Simulation summary

According to HSE06, on the structure from r2SCANh, of the electrons alone, at long wavelengths, ZnTa₂O₆ (zinc tantalate) [R3] has a refractive index in HSE06 of 2.132 and a birefringence in HSE06 of 0.018.

At the DFT-r2SCAN level, a TiSn₅O₁₂(010) slab [Pc] shows a surface energy of 1.11 J/m2.